Task: estimate the PBE result for a CoAg2Cu(110) slab [P4mm, tetragonal] (3.8 Å film).
Answer: N(E) within ~0.2 eV of EF 0.586 states/eV per atom, degree of spin polarisation around EF -59.43 % and largest local magnetic moment (spin contribution) 1.783 μ_B

Q: What does PBEsol give for TiAlO3 [R3c, rhombohedral]?
A: The N(E) within ~0.2 eV of EF is 0.496 states/eV per atom, the degree of spin polarisation around EF is 99.56 %, the VRH shear modulus G is 89.61 GPa, the Hill Young's modulus EH is 236.5 GPa, the elastic modulus C11 is 371.8 GPa and the elastic modulus C12 is 195.1 GPa.

Task: estimate the PBE result for a L10 iron platinum(101) slab [P4/mmm, tetragonal] (13.1 Å film).
Answer: N(E) within ~0.2 eV of EF 0.770 states/eV per atom, degree of spin polarisation around EF -53.28 % and largest local magnetic moment (spin contribution) 3.064 μ_B

Q: What does r2SCAN give for a CoNi2Si6(100) slab [Immm, orthorhombic] (7.6 Å film) (remark: doubtful)?
A: The N(E) within ~0.2 eV of EF is 0.248 states/eV per atom.

Task: estimate the r2SCAN result for a D023-ZrGa3(100) slab (8.0 Å film).
Answer: N(E) within ~0.2 eV of EF 0.330 states/eV per atom

Task: estimate the PBEsol result for the (001) surface of NiSi [Pmmn] (4.7 Å film).
Answer: N(E) within ~0.2 eV of EF 0.369 states/eV per atom

Task: estimate the PBE result for a ScCoSn(110) slab [Fmmm, orthorhombic] (9.1 Å film).
Answer: N(E) within ~0.2 eV of EF 0.817 states/eV per atom

Task: estimate the r2SCAN result for the (110) surface of TiWRu2 [P4/mmm] (10.4 Å film).
Answer: N(E) within ~0.2 eV of EF 0.863 states/eV per atom

Task: estimate the PBE result for an α-zirconium(10-11) slab [P6_3/mmc, hexagonal] (12.1 Å film).
Answer: N(E) within ~0.2 eV of EF 1.408 states/eV per atom

Task: estimate the PBE result for rock salt titanium(III) nitride [Fm-3m, cubic].
Answer: N(E) within ~0.2 eV of EF 0.423 states/eV per atom and Fermi velocity averaged over the Fermi surface 7.045 10⁵ m/s

Q: What does RPBE give for HfTiSi2 [Pmc2_1, orthorhombic]?
A: The N(E) within ~0.2 eV of EF is 0.265 states/eV per atom.

Task: estimate the PBEsol result for a (110) film of Fe (about 14 Å thick).
Answer: N(E) within ~0.2 eV of EF 1.047 states/eV per atom, degree of spin polarisation around EF 25.51 % and largest local magnetic moment (spin contribution) 2.438 μ_B